Relaxed structures from a DFT study of interstitial Li at the P core of the perfect 60° dislocation in InP (F-43m)

They can include metastable forms and reference structures, such as a clean host or a free molecule. Learned potentials proposed many of the starting structures, and made any amorphous part.

The defect in the dipole's cell (In288LiP288), relaxed in r2SCAN:
577
Lattice="19.6787 -20.5315 -0.9592 23.5939 20.5315 0.4259 0 0 16.707" pbc="T T T"
P 23.933 -3.851 -0.061
In 19.048 -2.977 -0.071
In 26.346 -2.995 -0.055
P 16.7 -3.883 0.023
P 21.716 -7.26 0.12
P 29.095 -7.19 0.14
In 24.123 -6.412 0.091
P 31.58 -3.569 0.095
P 21.519 -17.537 0.207
In 23.974 -16.659 0.202
P 24.142 -14.093 0.222
In 26.587 -13.258 0.232
P 26.648 -10.673 0.193
In 21.784 -9.821 0.197
In 29.082 -9.801 0.221
In 16.909 -6.426 0.197
In 31.523 -6.222 0.196
In 16.813 -16.688 0.266
P 16.957 -14.134 0.331
In 19.35 -13.246 0.258
P 19.384 -10.688 0.254
P 11.482 -0.646 0.291
In 14.624 -9.851 0.379
P 14.546 -7.314 0.376
In 34.205 -2.895 0.412
P 12.248 -10.718 0.528
In 12.064 -3.146 0.501
In 9.822 -6.637 0.639
P 42.145 -0.47 0.58
In 37.476 0.432 0.615
P 35.008 -0.418 0.695
P 7.409 -7.34 0.761
P 9.793 -4.144 0.807
P 38.008 2.953 0.767
In 5.37 -2.939 0.917
In 33.452 4.059 0.94
In 35.863 7.295 0.885
P 33.446 6.566 0.999
P 6.046 -0.448 1.133
In 1.32 0.464 1.102
P 31.095 3.177 1.068
In 31.018 10.674 1.102
In 8.555 0.398 1.175
P 9.219 2.9 1.198
In 28.664 7.345 1.173
P 28.622 9.87 1.204
In 11.795 3.64 1.323
P 11.777 6.272 1.272
P 26.315 6.42 1.303
In 14.197 7.22 1.334
P 14.214 9.83 1.264
P 21.493 9.813 1.343
In 16.651 10.676 1.329
In 23.89 10.692 1.306
P 23.957 13.248 1.343
P 16.731 13.257 1.33
In 26.35 14.149 1.292
In 26.452 3.875 1.357
P 19.126 6.394 1.388
In 21.53 7.253 1.372
In 19.177 14.093 1.367
P 19.41 16.654 1.435
P 26.558 16.698 1.385
In 21.864 17.542 1.435
P 16.876 2.965 1.461
P 24.112 2.955 1.471
In 19.284 3.833 1.482
P 14.965 -0.536 1.572
P 22.162 -0.466 1.726
P 29.321 -0.423 1.716
In 17.315 0.426 1.662
In 24.53 0.422 1.713
P 20.278 -3.853 2.034
In 22.664 -2.993 2
In 31.426 0.849 2.022
P 27.679 -3.805 2.068
In 15.531 -3.021 2.113
In 30.125 -2.901 2.122
P 25.378 -7.248 2.191
In 20.492 -6.405 2.2
In 27.802 -6.381 2.211
P 17.942 -17.579 2.343
In 20.358 -16.665 2.301
P 20.529 -14.106 2.34
In 22.945 -13.236 2.311
P 22.997 -10.671 2.287
P 30.281 -10.718 2.325
In 18.194 -9.829 2.345
In 25.419 -9.822 2.274
P 18.111 -7.28 2.284
P 32.734 -7.161 2.309
In 15.81 -13.242 2.426
P 15.811 -10.701 2.454
In 13.373 -6.518 2.497
In 35.206 -6.388 2.456
P 13.261 -3.992 2.523
P 35.398 -3.81 2.508
In 11.053 -9.923 2.635
In 37.913 -2.999 2.568
P 11.02 -7.413 2.706
P 38.569 -0.491 2.696
In 41.02 0.423 2.675
In 34.054 0.676 2.823
In 6.285 -6.448 2.869
In 8.767 -3.174 2.926
In 36.954 3.914 2.869
P 6.372 -3.912 2.994
P 34.561 3.159 3.005
P 37.018 6.442 2.958
In 32.262 7.366 3.103
P 2.453 -0.431 3.185
In 4.918 0.463 3.222
P 5.481 2.991 3.248
In 29.921 4.041 3.169
P 29.872 6.55 3.248
P 32.222 9.88 3.174
P 9.534 -0.737 3.275
In 7.988 3.798 3.284
P 8.108 6.381 3.285
In 10.57 7.198 3.348
In 13.01 10.75 3.338
In 27.449 10.721 3.306
P 13.149 2.851 3.418
P 15.46 6.373 3.435
In 25.12 7.279 3.396
P 17.868 9.811 3.422
P 25.072 9.828 3.387
In 20.288 10.666 3.432
P 27.483 13.259 3.369
In 22.784 14.111 3.439
In 13.572 0.281 3.519
P 27.648 3.009 3.451
In 15.569 3.791 3.518
In 22.907 3.84 3.549
P 22.742 6.394 3.463
In 17.883 7.237 3.467
P 20.369 13.231 3.452
P 23.019 16.667 3.514
In 25.438 17.586 3.486
P 20.527 2.966 3.588
P 18.562 -0.458 3.786
P 25.763 -0.474 3.836
In 20.936 0.426 3.788
In 28.082 0.497 3.767
P 23.933 -3.85 4.112
In 19.071 -2.978 4.112
In 26.347 -2.994 4.121
P 16.73 -3.886 4.219
P 21.716 -7.261 4.294
P 29.093 -7.189 4.318
In 24.123 -6.411 4.267
P 31.579 -3.568 4.272
P 21.518 -17.537 4.385
In 16.813 -16.692 4.439
In 23.974 -16.661 4.379
P 24.141 -14.094 4.4
In 26.587 -13.26 4.411
In 19.351 -13.248 4.434
P 19.385 -10.691 4.428
P 26.646 -10.674 4.371
In 21.784 -9.821 4.372
In 29.081 -9.8 4.401
In 16.919 -6.428 4.378
In 31.522 -6.222 4.374
P 11.421 -0.653 4.425
P 16.959 -14.139 4.499
In 14.633 -9.871 4.561
P 14.567 -7.341 4.568
In 12.064 -3.101 4.609
In 34.204 -2.895 4.59
P 12.25 -10.722 4.705
In 9.826 -6.629 4.812
P 42.145 -0.47 4.757
In 37.475 0.43 4.791
P 7.413 -7.34 4.937
P 35.006 -0.417 4.871
P 38.008 2.951 4.943
P 9.808 -4.14 4.972
In 5.352 -2.936 5.102
In 33.452 4.058 5.116
In 35.862 7.292 5.062
P 31.095 3.175 5.244
P 33.445 6.565 5.175
P 6.04 -0.452 5.314
In 8.564 0.386 5.329
In 1.321 0.462 5.277
In 28.664 7.346 5.35
In 31.019 10.675 5.279
P 9.216 2.895 5.374
P 11.778 6.257 5.444
P 14.213 9.825 5.44
P 28.622 9.87 5.381
In 11.796 3.616 5.478
In 26.453 3.876 5.534
P 26.315 6.421 5.48
In 14.194 7.213 5.506
In 21.526 7.25 5.548
P 21.491 9.81 5.519
In 16.649 10.673 5.505
In 23.887 10.69 5.482
P 23.953 13.246 5.52
P 16.73 13.255 5.506
In 19.176 14.092 5.543
In 26.345 14.147 5.47
P 16.868 2.956 5.634
P 24.114 2.956 5.649
P 19.122 6.389 5.564
P 19.409 16.653 5.61
P 26.545 16.696 5.566
In 21.864 17.542 5.609
P 14.939 -0.553 5.689
In 19.276 3.826 5.657
In 17.281 0.411 5.827
P 22.173 -0.466 5.909
P 29.319 -0.423 5.894
In 24.537 0.424 5.893
P 20.296 -3.856 6.216
P 27.677 -3.805 6.246
In 22.677 -2.992 6.18
In 31.424 0.849 6.202
In 15.514 -3.011 6.284
In 30.123 -2.901 6.3
P 25.376 -7.247 6.369
In 20.5 -6.407 6.379
In 27.8 -6.381 6.389
P 17.939 -17.576 6.522
In 20.357 -16.665 6.479
P 20.526 -14.105 6.519
In 22.943 -13.236 6.489
P 22.994 -10.67 6.465
P 30.282 -10.725 6.501
In 18.2 -9.833 6.522
In 25.417 -9.821 6.452
P 18.122 -7.285 6.463
P 32.734 -7.164 6.486
In 15.816 -13.263 6.601
P 15.826 -10.728 6.626
In 35.206 -6.389 6.632
In 13.367 -6.51 6.662
P 13.239 -3.989 6.652
P 35.399 -3.811 6.685
In 37.915 -3 6.745
In 11.053 -9.924 6.81
P 11.018 -7.414 6.88
P 38.57 -0.491 6.873
In 41.021 0.425 6.853
In 6.284 -6.45 7.043
In 34.053 0.675 7.001
In 36.954 3.909 7.044
In 8.771 -3.181 7.086
P 37.019 6.436 7.134
P 6.374 -3.915 7.167
P 34.561 3.157 7.182
In 29.92 4.04 7.345
In 32.262 7.365 7.28
P 32.222 9.878 7.35
P 9.529 -0.741 7.441
P 2.448 -0.432 7.364
In 4.912 0.462 7.396
P 5.479 2.989 7.426
P 29.872 6.549 7.424
In 7.989 3.791 7.458
P 8.108 6.375 7.463
In 10.571 7.189 7.519
In 13.01 10.746 7.513
In 27.447 10.719 7.482
P 27.482 13.257 7.545
In 13.562 0.263 7.644
P 13.146 2.84 7.585
P 27.648 3.008 7.628
P 15.457 6.368 7.609
P 22.74 6.392 7.639
In 17.88 7.234 7.643
In 25.118 7.278 7.572
P 17.866 9.808 7.599
P 25.07 9.827 7.564
In 20.285 10.664 7.609
P 20.365 13.228 7.628
In 22.78 14.11 7.615
In 15.562 3.784 7.689
In 22.903 3.838 7.725
P 23.01 16.666 7.692
In 25.425 17.587 7.663
P 20.523 2.964 7.763
P 18.557 -0.462 7.949
In 28.081 0.496 7.947
P 25.762 -0.474 8.018
In 20.929 0.424 7.961
P 23.933 -3.85 8.297
In 19.072 -2.979 8.281
In 26.347 -2.994 8.301
In 24.122 -6.411 8.447
P 16.733 -3.891 8.379
P 31.579 -3.57 8.448
P 26.647 -10.676 8.547
P 21.715 -7.259 8.478
P 29.093 -7.192 8.494
In 31.521 -6.223 8.55
P 21.518 -17.538 8.562
In 16.813 -16.689 8.622
In 23.974 -16.661 8.555
P 24.141 -14.095 8.577
In 26.587 -13.262 8.585
In 19.349 -13.246 8.614
P 19.383 -10.688 8.612
In 21.783 -9.82 8.553
In 29.082 -9.804 8.575
In 16.923 -6.432 8.55
P 11.418 -0.654 8.588
P 16.956 -14.135 8.688
In 14.641 -9.902 8.724
P 14.583 -7.379 8.707
In 12.061 -3.106 8.735
In 34.205 -2.896 8.766
P 12.25 -10.73 8.879
P 42.145 -0.47 8.936
In 9.825 -6.628 8.984
P 35.007 -0.418 9.048
In 37.477 0.431 8.968
P 7.412 -7.342 9.111
P 9.806 -4.137 9.146
P 38.008 2.952 9.121
In 35.861 7.286 9.237
In 5.342 -2.938 9.267
In 33.451 4.054 9.292
P 31.094 3.172 9.42
P 33.443 6.56 9.351
P 6.035 -0.456 9.489
In 8.56 0.37 9.494
In 1.321 0.462 9.457
In 28.663 7.343 9.526
In 31.017 10.673 9.453
P 9.213 2.88 9.551
In 11.789 3.608 9.639
P 11.777 6.251 9.619
P 14.212 9.822 9.616
P 28.621 9.868 9.557
In 26.341 14.145 9.643
In 26.451 3.873 9.711
P 19.12 6.386 9.74
P 26.313 6.418 9.656
In 14.192 7.209 9.68
In 21.524 7.247 9.725
P 21.488 9.808 9.696
In 16.648 10.671 9.682
In 23.885 10.688 9.658
P 23.95 13.244 9.695
P 16.73 13.254 9.683
In 19.175 14.091 9.721
P 26.537 16.695 9.739
P 14.94 -0.558 9.85
P 16.864 2.952 9.808
P 24.11 2.954 9.825
In 19.272 3.823 9.832
P 19.409 16.653 9.789
In 21.864 17.542 9.79
In 17.282 0.406 9.99
P 22.16 -0.466 10.088
P 29.32 -0.426 10.071
In 24.528 0.422 10.072
P 20.28 -3.852 10.4
P 27.679 -3.806 10.424
In 15.547 -3.003 10.449
In 22.665 -2.993 10.36
In 31.426 0.846 10.377
P 25.377 -7.248 10.546
In 30.125 -2.903 10.476
P 22.995 -10.67 10.642
In 25.418 -9.822 10.628
P 18.111 -7.276 10.649
In 20.493 -6.404 10.56
In 27.801 -6.383 10.565
P 17.94 -17.578 10.701
In 20.357 -16.664 10.655
P 20.527 -14.106 10.696
In 22.944 -13.236 10.665
P 30.282 -10.727 10.677
In 18.193 -9.827 10.704
P 32.734 -7.164 10.662
P 13.306 -4.093 10.698
In 15.811 -13.246 10.788
P 15.812 -10.706 10.823
In 13.389 -6.604 10.806
In 35.206 -6.389 10.809
P 35.398 -3.811 10.862
In 37.913 -3 10.922
In 11.047 -9.937 10.982
P 11.015 -7.428 11.049
In 41.019 0.424 11.03
P 38.569 -0.491 11.05
In 6.274 -6.462 11.214
In 8.729 -3.201 11.245
In 34.054 0.675 11.177
In 36.954 3.912 11.223
P 6.34 -3.926 11.341
P 37.018 6.44 11.313
P 34.561 3.158 11.359
P 2.453 -0.432 11.543
In 29.919 4.036 11.521
In 32.259 7.358 11.455
P 32.217 9.87 11.525
P 9.48 -0.761 11.635
In 4.919 0.463 11.574
P 5.481 2.99 11.603
In 7.991 3.789 11.631
P 8.11 6.374 11.639
P 29.869 6.544 11.601
In 10.573 7.186 11.693
In 25.115 7.274 11.748
P 25.067 9.823 11.74
In 13.01 10.746 11.688
In 27.443 10.714 11.657
P 27.473 13.252 11.719
In 13.613 0.313 11.811
P 13.14 2.856 11.764
P 27.646 3.005 11.804
P 15.457 6.369 11.786
P 22.737 6.389 11.815
In 17.882 7.234 11.82
P 17.866 9.808 11.776
In 20.286 10.664 11.786
P 20.368 13.229 11.806
In 22.783 14.11 11.793
In 25.434 17.586 11.845
P 20.519 2.962 11.939
In 15.569 3.789 11.866
In 22.901 3.835 11.901
P 23.016 16.666 11.871
P 18.532 -0.46 12.133
In 20.913 0.421 12.142
In 28.08 0.494 12.122
P 25.761 -0.476 12.192
P 23.932 -3.851 12.471
In 19.054 -2.976 12.469
In 26.346 -2.996 12.477
P 11.48 -0.821 12.51
In 24.122 -6.412 12.622
P 16.703 -3.872 12.579
P 31.579 -3.57 12.626
P 21.519 -17.537 12.738
In 23.974 -16.659 12.732
P 26.647 -10.675 12.723
In 21.783 -9.821 12.728
P 21.715 -7.26 12.653
P 29.094 -7.192 12.67
In 16.907 -6.417 12.733
In 31.522 -6.223 12.726
In 12.068 -3.322 12.71
In 16.812 -16.689 12.797
P 24.141 -14.093 12.753
In 26.587 -13.26 12.76
In 19.35 -13.246 12.79
P 19.383 -10.688 12.786
In 29.082 -9.803 12.751
P 16.957 -14.134 12.864
In 14.628 -9.861 12.926
P 14.553 -7.325 12.933
In 34.204 -2.895 12.943
P 12.248 -10.72 13.058
P 42.145 -0.47 13.112
In 37.474 0.431 13.146
In 9.809 -6.66 13.154
P 35.005 -0.417 13.226
P 7.397 -7.354 13.285
P 9.784 -4.166 13.294
P 38.007 2.952 13.298
In 35.862 7.293 13.416
In 5.356 -2.935 13.456
In 33.452 4.058 13.47
P 33.445 6.565 13.529
In 1.32 0.463 13.633
P 31.095 3.175 13.598
In 31.012 10.661 13.63
P 6.051 -0.449 13.67
In 8.573 0.388 13.7
P 9.221 2.893 13.732
In 28.66 7.339 13.703
P 28.615 9.863 13.733
In 11.797 3.62 13.831
P 11.781 6.257 13.8
P 26.311 6.416 13.833
P 14.214 9.827 13.792
In 23.887 10.689 13.836
In 26.346 14.147 13.823
In 26.45 3.872 13.887
P 19.12 6.384 13.917
In 14.197 7.216 13.857
In 21.524 7.246 13.902
P 21.49 9.808 13.873
In 16.65 10.674 13.858
P 23.954 13.245 13.874
P 16.731 13.256 13.86
In 19.176 14.092 13.897
P 26.549 16.697 13.923
P 16.86 2.952 13.988
P 24.11 2.953 14.001
In 19.272 3.82 14.01
P 19.41 16.654 13.965
In 21.864 17.542 13.966
P 14.857 -0.526 14.082
P 29.321 -0.424 14.247
In 17.247 0.401 14.175
In 24.529 0.421 14.245
P 22.162 -0.468 14.259
In 22.666 -2.994 14.534
P 20.28 -3.854 14.573
P 27.679 -3.806 14.6
In 15.477 -2.999 14.639
In 31.425 0.85 14.556
P 25.378 -7.248 14.722
In 20.493 -6.406 14.734
In 27.802 -6.382 14.741
In 30.125 -2.901 14.653
In 20.357 -16.664 14.832
In 22.945 -13.236 14.842
P 22.996 -10.67 14.818
In 25.418 -9.822 14.804
P 18.111 -7.278 14.817
P 32.735 -7.162 14.839
Li 11.996 -1.413 14.753
P 17.941 -17.577 14.876
P 20.528 -14.105 14.872
P 30.283 -10.722 14.853
In 18.195 -9.827 14.878
In 15.811 -13.247 14.962
P 15.815 -10.707 14.997
In 13.338 -6.47 15.018
In 35.207 -6.388 14.986
P 13.16 -3.922 14.971
P 35.399 -3.811 15.038
In 37.914 -2.999 15.099
In 11.053 -9.923 15.163
P 11.006 -7.411 15.232
P 38.57 -0.49 15.226
In 41.019 0.425 15.206
In 6.291 -6.448 15.395
In 8.804 -3.187 15.439
In 34.054 0.676 15.355
In 36.954 3.913 15.399
P 6.4 -3.908 15.515
P 34.561 3.159 15.537
P 37.018 6.441 15.489
In 32.262 7.366 15.634
P 2.453 -0.43 15.717
In 4.916 0.467 15.749
In 29.92 4.04 15.699
P 32.222 9.879 15.703
P 9.564 -0.731 15.83
P 5.481 2.993 15.778
In 7.99 3.799 15.812
P 8.109 6.38 15.815
P 29.872 6.55 15.778
In 27.449 10.721 15.835
In 10.572 7.193 15.872
In 25.118 7.278 15.926
P 25.072 9.828 15.917
In 13.011 10.748 15.866
P 27.487 13.261 15.898
P 13.16 2.905 15.967
P 27.648 3.008 15.981
P 15.466 6.391 15.966
P 22.74 6.392 15.993
In 17.891 7.245 15.997
P 17.871 9.817 15.952
In 20.291 10.669 15.962
P 20.37 13.232 15.982
In 22.785 14.112 15.97
P 23.016 16.667 16.047
In 25.433 17.587 16.021
P 20.522 2.964 16.116
In 15.593 3.819 16.05
In 22.903 3.837 16.078
In 13.701 0.399 16.174
P 18.536 -0.458 16.301
In 20.918 0.422 16.31
In 28.081 0.495 16.298
P 25.762 -0.475 16.367
